First-principles data

gas-phase reaction SnCl$_{4}$ + HCOOH → Sn(HCOO)Cl$_{3}$ + HCl by ωB97M-V//ωB97X-D3(BJ) -> reaction enthalpy at 298 K 29.7 kJ/mol, Gibbs energy of reaction at 100 °C and 1 bar 33.9 kJ/mol, Gibbs energy of reaction at 200 °C and 1 bar 35.1 kJ/mol, Gibbs energy of reaction at 300 °C and 1 bar 36.1 kJ/mol, Gibbs energy of reaction at 400 °C and 1 bar 37.1 kJ/mol
the gas-phase reaction Ti(NMe2)3(OEt) → Ti(NMe2)3(OH) + C2H4 by r2SCAN-D4//PBE0-D3(BJ) (remark: not checked against measurements) -> reaction enthalpy at 298 K 72.6 kJ/mol